When the band of the symmetric C-H stretch of CH3 bonded to Si (one mode per cell) at the reacting site after the step SiH3CH3(g) → SiH2CH3* + H* (at an adatom and the nearest rest atom (bare Si and bare Si)) on clean Si(111)-2×2 with adatoms (cell covering 1.5 square nanometres) is calculated with r2SCAN+rVV10 (remark: not checked against measurements; this method's intensities are noisy on Si and Ge, and weak ones by twofold or more; the product may have lower forms), the infrared intensity (per cell, field normal to the surface) is 1.5 km/mol.